Simulation summary

Fe1 Rh5 Zn4 (P4/mmm, #123); r²SCAN; g(EF) 0.36 per eV per atom